- Y2Al5C5 [No. 187]: DFT-r2SCAN density 3.85 g/cm³, energy above competing phases 104 meV/atom, cohesive energy 5.70 eV/atom, states at Fermi level 0.14 per eV per atom
- aluminum-doped 4H-SiC with a doping concentration of 10^17.7 cm⁻³, annealed at 1250 °C after growth at 1300 °C, an anion share of 1 and a hydrogen pressure of 10^−3 bar: r2SCAN (remark: hydrogen from H2 or its compound with the anion, whichever gives it the lower chemical potential) log10 of the holes per cm³ 17.24, log10 of the solubility per cm³ 19.57, supersaturation -1.11 eV
- Si: the Si(001) surface with 1 As, 1 Si and 2 H added, structure ce8c2a: DFT-r2SCAN energy from the start -0.76 eV
- LaNi4Zn [No. 216]: DFT-r2SCAN largest atomic moment 0.26 μB, magnetisation 0.10 T, size of the spin polarisation at Fermi level 48 %, lead of parallel spins over the best other order 4 meV per magnetic atom
- (011)-oriented ZrAsS surface [No. 71]: DFT-r2SCAN surface energy 0.59 J/m²
- LaNBr [No. 12]: r2SCAN+D4 net magnetic moment 0.00 μB per atom
- NaBaP7 [P21/m]: r2SCAN+rVV10 formation energy -0.52 eV per atom
- L21 Co2HfSn, pair: Hf Sn: PET-OMATPES, in a cluster expansion on structures that the potential relaxed and DFT didn't share of antisites at 1000 K by a learned potential's cluster expansion 0.0 %, ordering energy by a learned potential's cluster expansion 196 meV per atom